W(110) (clean surface), reaction Mo(MeCp)(CO)2(NO) → Mo(MeCp)(CO)2(NO)* (between the inhibitors; Mo(MeCp)(CO)2(NO) = dicarbonyl(methylcyclopentadienyl)(nitrosyl)molybdenum) at a full inhibitor layer of butanethiol (bound by BuSH → C4H9S* + ½ H2; 6.1 per nm²), less one molecule per cell,, 1.48 nm² periodic slab, gas held at 10 Pa by transition-state theory on optB88-vdW//r2SCAN+rVV10 (remark: not checked against measurements; from a constrained structure, not a true saddle; the reference layer relaxed to a lower form; the top may be a constrained point on the way into the layer; with estimated vibrations) -> Arrhenius Ea of the reaction from the adsorbed state at 250 °C 1.58 eV, log k (base 10, k in s⁻¹) for the surface reaction from the adsorbed state at 250 °C -3.2, log10 of the rate constant of the reverse reaction in s⁻¹ at 250 °C -6.6, log10 of the reaction probability at 250 °C -14.0
amorphous MoO3 with 4.1 OH per nm² (a model of molybdenum's native oxide), carrying the product of O-H* + Ru(acac)2(CO)2 → O-Ru(acac)(CO)2* + Hacac, reaction Ru(acac)(CO)2* + H2 → RuH(CO)2* + Hacac, 1.46 nm² periodic slab, gas held at 10 Pa by transition-state theory on optB88-vdW//r2SCAN+rVV10 (remark: not checked against measurements; a lower path may exist; one patch of a glass that a learned potential made; the precursor's own reaction is doubtful) -> Arrhenius Ea of the reaction from the adsorbed state at 250 °C 1.86 eV, log k (base 10, k in s⁻¹) for the surface reaction from the adsorbed state at 250 °C -6.2, log10 of the rate constant of the reverse reaction in s⁻¹ at 250 °C -4.0, log10 of the reaction probability at 250 °C -19.0
Ru(0001) (clean surface), reaction [C2F3O2]* + HfCl4 → Cl* + [C2F3O2]HfCl3* at a full inhibitor layer of CF3COOH (bound by CF3COOH → C2O2F3* + ½ H2; 6.3 per nm²), 1.57 nm² periodic slab, gas held at 10 Pa by transition-state theory on r2SCAN+rVV10 (remark: not checked against measurements; from a constrained structure, not a true saddle; the top may be a constrained point on the way into the layer; with estimated vibrations) -> Arrhenius Ea of the reaction from the adsorbed state at 250 °C 1.89 eV, log10 of the prefactor of the reaction from the adsorbed state in s⁻¹ at 250 °C 12.4, log k (base 10, k in s⁻¹) for the surface reaction from the adsorbed state at 250 °C -5.8, log10 of the rate constant of the reverse reaction in s⁻¹ at 250 °C -9.7, log10 of the reaction probability at 250 °C -20.0
Cu(111) (clean surface), reaction HfCl4 → HfCl3* + Cl* at a full inhibitor layer of isopropanol (bound by iPrOH → C3H7O* + ½ H2; 3.4 per nm²), less one molecule per cell,, 1.48 nm² periodic slab, gas held at 10 Pa by transition-state theory on optB88-vdW//r2SCAN+rVV10 (remark: not checked against measurements; a lower path may exist; with estimated vibrations) -> Arrhenius Ea of the reaction from the adsorbed state at 250 °C 0.36 eV, log k (base 10, k in s⁻¹) for the surface reaction from the adsorbed state at 250 °C 9.6, log10 of the rate constant of the reverse reaction in s⁻¹ at 250 °C 10.5, log10 of the forward rate per site in s⁻¹ at 250 °C, ignoring the reverse reaction 3.8
Cl-terminated monoclinic HfO2(-111) (2.3 terminal and 6.9 bridging Cl nm⁻²), reaction Cl* + Hf(MeCp)2Me(OMe) → Me* + Hf(MeCp)2Cl(OMe) (Hf(MeCp)2Me(OMe) = methoxo(methyl)bis(methylcyclopentadienyl)hafnium), 1.31 nm² periodic slab, gas held at 10 Pa by transition-state theory on r2SCAN+rVV10 (remark: this method missed its lab check on sticking probabilities; includes the strain of a crowded layer) -> Arrhenius Ea of the reaction from the adsorbed state at 250 °C 1.75 eV, log10 of the prefactor of the reaction from the adsorbed state in s⁻¹ at 250 °C 10.7, log k (base 10, k in s⁻¹) for the surface reaction from the adsorbed state at 250 °C -6.1, log10 of the rate constant of the reverse reaction in s⁻¹ at 250 °C -4.7, log10 of the reaction probability at 250 °C -18.6
hydroxylated hexagonal La2O3(0001), with 10.0 OH per nm², reaction Ru(tmm)(CO)3 → RuC7H6O3* (in which the surface's O-H bond parts; Ru(tmm)(CO)3 = tricarbonyl(trimethylenemethane)ruthenium) at a full inhibitor layer of butanethiol (bound by BuSH + OH* → C4H9S* + H2O; 5.8 per nm²), less one molecule per cell,, 1.20 nm² cell, gas at 10 Pa by transition-state theory on HSE06-D3(BJ)//r2SCAN+rVV10 (remark: not checked against measurements; a higher saddle may lie on the way; an unconfirmed saddle; the slab has a lower form; the surface has many forms, and lower ones may exist; with estimated vibrations) -> Arrhenius Ea of the reaction from the adsorbed state at 250 °C 2.41 eV, log k (base 10, k in s⁻¹) for the surface reaction from the adsorbed state at 250 °C -10.9, log10 of the forward rate per site in s⁻¹ at 250 °C, ignoring the reverse reaction -19.3
bare TiN(100) surface, reaction [C4H9S]* + AlH3(NMe3) → H* + [C4H9S]AlH2(NMe3) (AlH3(NMe3) = trihydrido(trimethylamine)aluminium) at a full inhibitor layer of butanethiol (bound by BuSH → C4H9S* + ½ H2; 5.6 per nm²), 1.78 nm² periodic slab, gas held at 10 Pa by transition-state theory on r2SCAN+rVV10 (remark: not checked against measurements; a higher saddle may lie on the way; from a constrained structure, not a true saddle; the reference layer relaxed to a lower form; the top is only an upper limit; the top may be a constrained point on the way into the layer; with estimated vibrations) -> Arrhenius Ea of the reaction from the adsorbed state at 250 °C 1.67 eV, log10 of the prefactor of the reaction from the adsorbed state in s⁻¹ at 250 °C 12.5, log k (base 10, k in s⁻¹) for the surface reaction from the adsorbed state at 250 °C -3.6, log10 of the reaction probability at 250 °C -18.4
Mo(110) (clean surface), reaction [C4H11O3Si]H* + MoCl5 → [C4H11O3Si]MoCl4* + HCl at a full inhibitor layer of butyltrihydroxysilane (bound by Si(nBu)(OH)3 → SiC4H11O3* + ½ H2; 5.2 per nm²), 1.54 nm² periodic slab, gas held at 10 Pa by transition-state theory on r2SCAN+rVV10 (remark: not checked against measurements; an unconfirmed saddle; each molecule is taken to wait as the bound ion; the adsorbed precursor is ionized, so this holds only at about one per cell; the reference layer relaxed to a lower form; with estimated vibrations) -> Arrhenius Ea of the reaction from the adsorbed state at 400 °C 1.47 eV, log10 of the prefactor of the reaction from the adsorbed state in s⁻¹ at 400 °C 12.0, log k (base 10, k in s⁻¹) for the surface reaction from the adsorbed state at 400 °C 1.0
Ge(100)-(2×1), with one H on each dimer atom, reaction Ge-H* + PH2(tBu) → Ge-PH(tBu)* + H2 (PH2(tBu) = (tert-butyl)phosphine), 1.28 nm² cell, gas at 10 Pa by transition-state theory on r2SCAN+rVV10 (remark: this method missed its lab check on sticking probabilities; with estimated vibrations) -> Arrhenius Ea of the reaction from the adsorbed state at 250 °C 1.78 eV, log10 of the prefactor of the reaction from the adsorbed state in s⁻¹ at 250 °C 11.9, log k (base 10, k in s⁻¹) for the surface reaction from the adsorbed state at 250 °C -5.2, log10 of the rate constant of the reverse reaction in s⁻¹ at 250 °C -6.2, log10 of the reaction probability at 250 °C -19.2
a-Al2O3 with a surface OH coverage of 7.2 per nm², reaction O-[C6H12BO2]* + MoCl5 → O-MoCl4* + [C6H12BO2]Cl at a full inhibitor layer of pinacolborane (bound by HBpin + H* → BC6H12O2* + H2; 2.7 per nm²), less one molecule per cell,, 1.11 nm² periodic slab, gas held at 10 Pa by transition-state theory on rev-vdW-DF2//r2SCAN+rVV10 (remark: not checked against measurements; an unconfirmed saddle; one patch of a glass that a learned potential made; the slab has a lower form; with estimated vibrations) -> Arrhenius Ea of the reaction from the adsorbed state at 400 °C 1.01 eV, log k (base 10, k in s⁻¹) for the surface reaction from the adsorbed state at 400 °C 6.5, log10 of the rate constant of the reverse reaction in s⁻¹ at 400 °C 10.3, log10 of the reaction probability at 400 °C -4.9
a-Ta2O5 with a surface OH coverage of 4.7 per nm², reaction O-H* + MoCl5 → O-MoCl4* + HCl at a full inhibitor layer of trimethoxy(propyl)silane (bound by Si(nPr)(OMe)3 + H* → SiC5H13O2* + CH4O; 1.6 per nm²), less one molecule per cell,, 1.27 nm² periodic slab, gas held at 10 Pa by transition-state theory on HSE06-D3(BJ)//r2SCAN+rVV10 (remark: not checked against measurements; one patch of a glass that a learned potential made; the slab has a lower form; with estimated vibrations) -> Arrhenius Ea of the reaction from the adsorbed state at 400 °C 0.51 eV, log k (base 10, k in s⁻¹) for the surface reaction from the adsorbed state at 400 °C 9.4, log10 of the rate constant of the reverse reaction in s⁻¹ at 400 °C 8.0, log10 of the reaction probability at 400 °C 0.0
methylated amorphous SiO2 (a model of SiOCH), with 2.8 Si-CH3 and 1.4 OH per nm², carrying the product of O-H* + Ru(EtCp)(NC4H4) → O-Ru(EtCp)* + pyrrole, reaction Ru(EtCp)* + H2 → RuH* + EtCpH, 1.45 nm² periodic slab, gas held at 10 Pa by transition-state theory on HSE06-D3(BJ)//r2SCAN+rVV10 (remark: not checked against measurements; from a constrained structure, not a true saddle; one patch of a glass that a learned potential made; the adsorbed and transition states count from slightly different forms of the surface; the reference surface relaxed to a lower form; the slab may have a lower form; with estimated vibrations) -> Arrhenius Ea of the reaction from the adsorbed state at 250 °C 1.13 eV, log k (base 10, k in s⁻¹) for the surface reaction from the adsorbed state at 250 °C 2.1
bare cubic TaN(100), distorted, reaction [C2H5O]* + HfCl4 → Cl* + [C2H5O]HfCl3 at a full inhibitor layer of ethanol (bound by EtOH → C2H5O* + ½ H2; 7.8 per nm²), less one molecule per cell,, 1.54 nm² cell, gas at 10 Pa by transition-state theory on optB88-vdW//r2SCAN+rVV10 (remark: not checked against measurements; a higher saddle may lie on the way; an unconfirmed saddle; its electronic state is in doubt; the ideal slab's distortion is peculiar to this cell; with estimated vibrations) -> Arrhenius Ea of the reaction from the adsorbed state at 250 °C 2.59 eV, log k (base 10, k in s⁻¹) for the surface reaction from the adsorbed state at 250 °C -13.4, log10 of the reaction probability at 250 °C -26.1
Pt(111) (clean surface), reaction C2H3O2* + H2 → AcOH + H* at a full inhibitor layer of acetic acid (bound by AcOH → C2H3O2* + ½ H2; 7.2 per nm²), 1.67 nm² periodic slab, gas held at 10 Pa by transition-state theory on r2SCAN+rVV10 (remark: this method missed its lab check on layers' densities and losses; a bond of the adsorbed molecule is much longer than in the gas) -> Arrhenius Ea of the reaction from the adsorbed state at 250 °C 0.21 eV, log10 of the prefactor of the reaction from the adsorbed state in s⁻¹ at 250 °C 13.4, log k (base 10, k in s⁻¹) for the surface reaction from the adsorbed state at 250 °C 11.3
β-Si3N4(0001) with 6.0 OH and 6.0 NH per nm², carrying the product of Ru(chd)(CO)3 → Ru(chd)(CO)2* + CO, reaction Ru(chd)(CO)2* + H2 → Ru(chd)(CO)2(H2) (which leaves the surface), 1.50 nm² periodic slab, gas held at 10 Pa by transition-state theory on rev-vdW-DF2//r2SCAN+rVV10 (remark: not checked against measurements; the reference surface relaxed to a lower form; the slab has a lower form) -> Arrhenius Ea of the reaction from the adsorbed state at 250 °C 0.43 eV, log k (base 10, k in s⁻¹) for the surface reaction from the adsorbed state at 250 °C 8.2, log10 of the rate constant of the reverse reaction in s⁻¹ at 250 °C 8.8, log10 of the reaction probability at 250 °C -4.9
W native oxide, modeled as a-WO3 with 4.1 OH/nm², reaction O-H* + Ru(EtCp)(dmpd) → O-Ru(EtCp)* + Hdmpd (Ru(EtCp)(dmpd) = (2,4-dimethylpentadienyl)(ethylcyclopentadienyl)ruthenium), 1.46 nm² periodic slab, gas held at 10 Pa by transition-state theory on HSE06-D3(BJ)//r2SCAN+rVV10 (remark: r2SCAN+rVV10 missed its lab check on sticking probabilities; a lower path may exist; one patch of a glass that a learned potential made; the saddle may be that of another motion) -> Arrhenius Ea of the reaction from the adsorbed state at 250 °C 0.27 eV, log k (base 10, k in s⁻¹) for the surface reaction from the adsorbed state at 250 °C 10.3, log10 of the rate constant of the reverse reaction in s⁻¹ at 250 °C 10.7, log10 of the reaction probability at 250 °C -0.1